Simulation summary

Task: estimate the PBEsol on r²SCAN geometries result for the recoil ejection of SiHF from the surface of Si0.5Ge0.5(100)-(2×1), with one H on each dimer atom, then modified (added HF: 3.3 per nm²) (kick along the outward normal to the group SiHF as a whole, which has 2 Si-Ge bonds to the surface and whose Si lies 3.13 Å below the highest atom, 1.22 nm² cell at 0 K) (remark: not checked against measurements).
Answer: energy to remove a neutral SiHF fragment to infinity without any relaxation 4.02 eV